DFT results

LaTiGe (space group P4/nmm); r2SCAN (remark: doubtful); net magnetization 0.14 Bohr magnetons per atom
Mn-Zn-Ga compound Mn2ZnGa (space group Fm-3m, #225), (110) face, film thickness 6.2 Å; r2SCAN; net magnetization 2.02 Bohr magnetons per atom
Fe-Co-Au compound FeCoAu4 (space group Pm, #6); BEEF-vdW; net magnetization 0.79 Bohr magnetons per atom
Co-Pd-Ni compound Co2Pd2Ni5, (100) thin film, about 10 Å thick, orientation given in the ordered crystal's axes, with platinum in place of the outermost cobalt; PBEsol; net magnetization 0.72 Bohr magnetons per atom
CaRhCoP2 (space group I-4m2), (100) surface, 3.9 Å film; optPBE-vdW; net magnetization 0.00 Bohr magnetons per atom
Ru-Fe-Ir compound RuFeIr3, (001) thin film, thickness ≈ 10 Å, indices referred to the ordered cell; BEEF-vdW; net magnetization 0.34 Bohr magnetons per atom
tantalum chromium aluminum carbide TaCrAlC (space group P6_3mc, #186), (10-10) face, film thickness 7.7 Å; PBEsol; net magnetization 0.09 Bohr magnetons per atom
YMoW3Cu3O12 (space group R-3, #148); r2SCAN; net magnetization 0.00 Bohr magnetons per atom
RuCoNi2 (space group P-6m2), (11-20) surface, 5.1 Å film; r2SCAN; net magnetization 1.32 Bohr magnetons per atom
Hf2ZrCo3 (space group P4/mmm); HSE06 (remark: doubtful); net magnetization 0.48 Bohr magnetons per atom
MnPt2Sn4 (space group R-3m), (10-11) surface, 11.1 Å film; HSE06; net magnetization 0.61 Bohr magnetons per atom
Tl2RuCl2Br4 (space group C2/m, #12), (001) face, film thickness 5.8 Å; HSE06; net magnetization 0.22 Bohr magnetons per atom
Co-Al compound CoAl3 (space group P-3m1, #164), (10-10) face, film thickness 14.6 Å; HSE06; net magnetization 0.27 Bohr magnetons per atom
Sm2O2S (space group P-3m1); rMS-RPBEl; net magnetization 2.00 Bohr magnetons per atom
Mn-Co-Ga compound MnCoGa (space group I4mm, #107), (110) face, film thickness 10.4 Å; r2SCAN; net magnetization 1.67 Bohr magnetons per atom
Mo-Fe compound MoFe4 (space group I4/m, #87), (110) face, film thickness 18.0 Å; PBEsol; net magnetization 1.70 Bohr magnetons per atom
Fe3Co2Ni (space group P3m1); HSE06 (remark: not the ground state); net magnetization 2.24 Bohr magnetons per atom
LiTiSi2O6 (space group C2/c, #15), (001) face, film thickness 7.4 Å; PBEsol; net magnetization 0.03 Bohr magnetons per atom
Pd-Ni compound Pd5Ni4 (space group Immm, #71), (001) face, film thickness 10.8 Å; r2SCAN; net magnetization 0.59 Bohr magnetons per atom
Nb-Fe compound Nb2Fe (space group I4/mmm, #139), (100) face, film thickness 7.8 Å; r2SCAN+rVV10; net magnetization 0.62 Bohr magnetons per atom
Co3Ni (space group R-3m), (11-20) surface, 3.7 Å film; PBEsol; net magnetization 1.54 Bohr magnetons per atom
hexagonal Ni3In, (0001) face, film thickness 6.2 Å; optB88-vdW; net magnetization 0.20 Bohr magnetons per atom
Cr-Rh-Co compound CrRh2Co (space group I4/mmm, #139); HSE12s; net magnetization 1.51 Bohr magnetons per atom
MnSbSe2Br (space group Pnma), (010) surface, 7.9 Å film; HSE06 (remark: not the ground state); net magnetization 1.00 Bohr magnetons per atom
Pt-Ni compound PtNi2, (001) thin film, roughly 11 angstroms thick; HSE06 (remark: doubtful: the cells may be in different spin or electronic states, so their differences needn't come from the stated change); net magnetization 0.75 Bohr magnetons per atom
Ru-Pt-Ni compound Ru3Pt2Ni (space group Cm, #8), (010) face, film thickness 4.1 Å; PBEsol; net magnetization 0.23 Bohr magnetons per atom
vanadium silver oxide V2AgO6 (space group P-1, #2); TASK; net magnetization 0.11 Bohr magnetons per atom
ZrMoO4 (space group I41/amd), (110) surface, 3.5 Å film; TM; net magnetization 0.33 Bohr magnetons per atom
gadolinium manganese silicide GdMn2Si2 (space group I4/mmm, #139), (100) face, film thickness 3.9 Å; PBEsol; net magnetization 2.53 Bohr magnetons per atom
lithium thallium titanium chloride LiTl2TiCl6 (space group R-3, #148), (10-10) face, film thickness 4.0 Å; PBEsol; net magnetization 0.10 Bohr magnetons per atom
iron cobalt silicide Fe3Co2Si3 (space group Cmmm, #65); r2SCAN; net magnetization 0.76 Bohr magnetons per atom
Ta-Fe compound Ta5Fe (space group P4/mmm, #123); HSE06; net magnetization 0.10 Bohr magnetons per atom